Formula; Symmetry; Case; Theory; Cell length a [Å]; Unit-cell edge length c [Å]; Average distance from the dopant site to its 6 nearest neighbors [Å]; Relative variation of the volume per atom [%]
Zr5TiN6; P-6m2; Zr-site Nb (site 2 of 3), 5% Nb; r2SCAN; 3.141; 16.30; 2.246; -0.569